DFT results

Compound & Symmetry & Case & Theory & Remark & Result \\
\hline
Al substituting for Sc at the coincidence interface of Al3Sc(111) with Si-terminated 3C-SiC(111) & - & single antisite per 1.16 nm², domain-matched 4:13 in surface cells, rotated 13.9°, residual strain of 4.1% and 4.1% in the SiC & r2SCAN & not checked against measurements; an idealized interface, with no sites tried inside the SiC; the conductor would break within itself first; includes a transfer of charge that parted faces wouldn't have & free-surface segregation energy from a substitutional site in bulk Al3Sc (negative if bound) (antisite atom on the SiC fracture surface) -1.36 eV \\
the reaction Ir(Me-amd)* + H* → Ir* + HMe-amd* on Si-terminated IrSi(011) (axes b < a < c) & - & HMe-amd: N,N'-dimethylacetamidine, Me-amd: N,N'-dimethylacetamidinate & rev-vdW-DF2 & this method missed its lab check; the saddle is only one stage's, and another may be higher; a lower minimum lies just before the saddle; DFT didn't follow the whole path & activation barrier from the separately adsorbed reactants 1.06 eV \\
zinc-blende indium phosphide & - & Ni_{In} defect & DD-RSH-CAM & a further charge may be stable; this method missed its lab check & highest stable charge 0.00 e; lowest stable charge -1 e \\
zinc-blende AlP & F-43m & Ge on Al's site, charge +1, no free-carrier scattering, 1e20 defects/cm³ & r2SCAN + T-matrix and Boltzmann transport & this method missed its lab check on dopants that give free carriers; the defect's scattering is probably a little low & mean phonon-defect scattering rate (1 THz) 0.11 ns⁻¹; mean phonon-defect scattering rate (1.5 THz) 0.65 ns⁻¹; mean phonon-defect scattering rate (2 THz) 2.6 ns⁻¹; mean phonon-defect scattering rate (3 THz) 33 ns⁻¹; mean phonon-defect scattering rate (4 THz) 62 ns⁻¹; mean phonon-defect scattering rate (6 THz) 31 ns⁻¹ \\
rutile tin dioxide & - & N_{O} defect, lowest-energy configuration for each charge state & DD-r2SCAN & not checked against measurements & relaxation volume (charge 0) 3.0 Å³ \\
amorphous TiO2 with 4.1 OH/nm² & - & reaction Ru(tmm)(CO)3 → Ru(tmm)(CO)2* + CO (Ru(tmm)(CO)3 = tricarbonyl(trimethylenemethane)ruthenium) at a full inhibitor layer of acetylacetone (enol) (bound by Hacac + OH* → C5H7O2* + H2O; 2.0 per nm²), less one molecule per cell,, in-plane cell area 1.46 nm² & r2SCAN+rVV10 & not checked against measurements; one patch of a glass that a learned potential made & reaction energy (from the separated reactants to the adsorbed products) 0.48 eV; reaction energy (from the separated reactants to the separated products) 0.73 eV \\
free-standing (111) slab of polar orthorhombic (Pca21) HfO2 with 2 cation layers & - & c-axis polarization, per 45 Å² cell: 1 extra OH⁻ on the positive side, 1 extra H⁺ on the negative side & one-shot HSE06 on r2SCAN+rVV10 orbitals and geometries & not checked against measurements; sensitive to the arrangement of H; the k-mesh can miss a band edge & electron affinity (from the bulk band edge, polarization's positive face) 1.86 eV; electron affinity (from the bulk band edge, polarization's negative face) 1.09 eV \\
Cl-substituted α-quartz SiO2(0001) (7.0 O nm⁻² removed from the clean siloxane surface, 2 Cl added per O removed) & - & 1.44 nm² slab cell & HSE06//r2SCAN+rVV10 & a rebuilt layer, which a real surface needn't reach & shift of the vacuum level from the unmodified surface (against the potential deep in the slab) 0.18 eV \\